Within r2SCAN, wurtzite-structure AlN containing 8.33 at.% magnesium and 8.33 at.% titanium relative to total cations ((0001) thin film under -1% biaxial strain, one quasirandom Al40Mg4Ti4N48 supercell, monodomain state) (remark: the same calculation in r2SCAN+rVV10 missed its lab check) is found to have a clamped-film piezoelectric coefficient d33,f along the film normal of 4.54 pm/V.
Within PBEsol, polar orthorhombic (Pca21) Hf0.5Zr0.5O2 with Ti on 6.25% of the cation sites ((001) film at +3% biaxial strain, one quasi-random Hf15Zr15Ti2O64 cell, single domain, axis 1 the long one and 3 along the polarization as counted from fluorite) (remark: not checked against measurements) is found to have a clamped-film piezoelectric coefficient d33,f along the film normal of -11.24 pm/V.
orthorhombic Pca2_1 ZrO2 with La and Ge on 6.25% and 3.12% of the cation sites and compensating V_O on 1.56% of the O sites (σ = 0, Zr29La2GeO63 SQS (one configuration), monodomain, direction 1 = longest axis, direction 3 = +P defined from the fluorite structure) was studied in LDA (remark: not checked against measurements), where its substrate-clamped piezoelectric response d33,f along c equals -3.45 pm/V.
Within LDA, Hf0.5Zr0.5O2:Ga (Pca2₁, 12.5% cation-site substitution, 3.12% of O sites vacant for charge balance) ((111) thin film under 0% epitaxial strain, equal biaxial, one Hf14Zr14Ga4O62 SQS supercell, single-domain, Cartesian 1 along the longest lattice vector of the polar cell, 3 along +P with fluorite as the zero of polarization) (remark: not checked against measurements) is found to have a clamped-film piezoelectric coefficient d33,f along the film normal of -3.01 pm/V.
wurtzite GaN with 41.7% La on the cation sublattice (stress-free, Ga28La20N48 SQS supercell, one configuration, monodomain) was studied in HSE06 (remark: the same calculation in r2SCAN+rVV10 missed its lab check), where its substrate-clamped piezoelectric response d33,f along c equals 7.85 pm/V.
wurtzite AlN:Hf with 6.25% cation-site substitution and 2.08% of cation sites vacant for charge compensation ((0001) thin film under 0% biaxial strain, one quasirandom Al44Hf3N48 supercell, monodomain state) was studied in LDA (remark: the same calculation in r2SCAN+rVV10 missed its lab check), where its clamped-film piezoelectric coefficient d33,f along the film normal equals 6.03 pm/V.
Within r²SCAN+rVV10, oxygen-doped wurtzite AlN (6.25% of the anion sites) with 2.08% compensating cation vacancies ((0001) film at 0% biaxial strain, Al47N45O3 cell, single domain) (remark: this method missed its lab check) is found to have a clamped-film piezoelectric coefficient d33,f along the film normal of 4.04 pm/V.
Within r²SCAN+rVV10, ZrO2:Be (Pca2₁, 3.12% cation-site substitution, 1.56% of O sites vacant for charge balance) ((001) thin film under -2% epitaxial strain, equal biaxial, one Zr31BeO63 SQS supercell, single-domain, Cartesian 1 along the longest lattice vector of the polar cell, 3 along +P with fluorite as the zero of polarization) (remark: not checked against measurements; functionals disagree widely) is found to have a clamped-film piezoelectric coefficient d33,f along the film normal of -5.85 pm/V.
Within r2SCAN, Pca2₁ HfO2 with 6.25% Ce on the cation sites ((111) thin film under +2% epitaxial strain, equal biaxial, one Hf30Ce2O64 SQS supercell, single-domain, Cartesian 1 along the longest lattice vector of the polar cell, 3 along +P with fluorite as the zero of polarization) (remark: not checked against measurements) is found to have a clamped-film piezoelectric coefficient d33,f along the film normal of -1.86 pm/V.
Hf0.5Zr0.5O2:Y (Pca2₁, 6.25% cation-site substitution, 1.56% of O sites vacant for charge balance) ((001) thin film under -3% epitaxial strain, equal biaxial, one Hf15Zr15Y2O63 SQS supercell, single-domain, Cartesian 1 along the longest lattice vector of the polar cell, 3 along +P with fluorite as the zero of polarization) was studied in PBEsol (remark: not checked against measurements; functionals disagree widely), where its clamped-film piezoelectric coefficient d33,f along the film normal equals -1.29 pm/V.
wurtzite-structure GaN containing 8.33 at.% zinc and 8.33 at.% zirconium relative to total cations ((0001) thin film under -2% biaxial strain, one quasirandom Ga40Zn4Zr4N48 supercell, monodomain state) was studied in PBEsol (remark: the same calculation in r2SCAN+rVV10 missed its lab check), where its clamped-film piezoelectric coefficient d33,f along the film normal equals 2.28 pm/V.
wurtzite GaN with 33.3% Sc on the cation sublattice ((0001) thin film under +2% biaxial strain, one quasirandom Ga32Sc16N48 supercell, monodomain state) was studied in r²SCAN+rVV10 (remark: this method missed its lab check), where its clamped-film piezoelectric coefficient d33,f along the film normal equals 13.06 pm/V.
Within LDA, wurtzite AlN with 33.3% La on the cation sublattice ((0001) thin film under -2% biaxial strain, one quasirandom Al32La16N48 supercell, monodomain state) (remark: the same calculation in r2SCAN+rVV10 missed its lab check) is found to have a clamped-film piezoelectric coefficient d33,f along the film normal of 3.80 pm/V.
wurtzite-structure AlN containing 16.7 at.% calcium and 16.7 at.% titanium relative to total cations ((0001) thin film under -1% biaxial strain, one quasirandom Al32Ca8Ti8N48 supercell, monodomain state) was studied in r²SCAN+rVV10 (remark: this method missed its lab check), where its clamped-film piezoelectric coefficient d33,f along the film normal equals 4.97 pm/V.
wurtzite AlN with Sc on 16.7% of the cation sites ((0001) film at +1% biaxial strain, one quasi-random Al40Sc8N48 cell, single domain) was studied in r²SCAN+rVV10 (remark: not checked against measurements), where its clamped-film piezoelectric coefficient d33,f along the film normal equals 8.82 pm/V.
wurtzite-structure AlN containing 16.7 at.% magnesium and 8.33 at.% tantalum relative to total cations ((0001) thin film under -3% biaxial strain, one quasirandom Al36Mg8Ta4N48 supercell, monodomain state) was studied in LDA (remark: the same calculation in r2SCAN+rVV10 missed its lab check), where its clamped-film piezoelectric coefficient d33,f along the film normal equals 3.56 pm/V.